Calculated properties

With DFT (r2SCAN), we obtain for Rb2Ca9Se9 in I4/mmm a density of 3.32 g/cm³, an energy above competing phases of 47 meV/atom, a cohesive energy of 4.19 eV/atom and a states at Fermi level of 0.15 per eV per atom.

With DFT-PBE, we obtain for orthorhombic CeTa4B5 in Cmcm a density of 11.83 g/cm³, an energy above competing phases of 16 meV/atom, a cohesive energy of 7.54 eV/atom and a states at Fermi level of 0.46 per eV per atom.